MN12-SX predicts that neutral antisite Ag on the Sb sublattice (Ag_Sb) in monoclinic AgSbO3 (C2/m, No. 12) (30-atom host supercell) has a computed maximum gap around the Fermi energy of 1.169 eV and a computed energy gap between occupied and unoccupied states of 1.169 eV. As measured, undoped AgSbO3 (phase not stated) has a band gap of 2.3 eV.
SOGGA11-X predicts that monoclinic HfSrBaSe4 (Pm, No. 6) has a computed energy band gap of 4.71 eV.
DFT-HSE06 gives the (110) surface of Y2PdGa (P4/mmm) (4.9 Å film) a computed energy band gap of 0.00 eV.
DFT-HSE06 predicts that a Nb-for-Zr substitution (Nb_Zr) (6-fold site) in orthorhombic Zr3Ge2SiN8 (Imm2, No. 44) (site fraction 1/6) has a computed energy gap between occupied and unoccupied states of 1.201 eV, a total spin magnetic moment of the cell of 1 μ_B and a largest local spin magnetic moment μ_spin of 0.277 μ_B.
DFT-r2SCAN predicts that a neutral H interstitial defect (H_i) in cubic Mo5Ta3 (Im-3m, No. 229) (32-atom host supercell) has a greatest distance moved by any host atom of 0.059 Å.
PET-OMat-S (machine-learned potential) predicts that the (10-11) surface of Pt3Ag2 (R-3m) (7.2 Å film) has a surface formation energy of 1.46 J/m^2.
HSE06@PBE gives a two-dimensional (2D) nanosheet of orthorhombic BiSbS2I2 (Pmn21, No. 31) (2 monolayers) an ionization energy of 6.11 eV.
DFT (LDA) gives a (010)-oriented monoclinic MnCoS3 surface (P21/m, No. 11) (8.2 Å thick film) (remark: doubtful) a density of electronic states g(E) within roughly 0.2 eV on either side of the Fermi level of 0.717 states/eV per atom, a near-EF spin polarization of -17.21 % and a largest local spin magnetic moment μ_spin of 1.929 μ_B.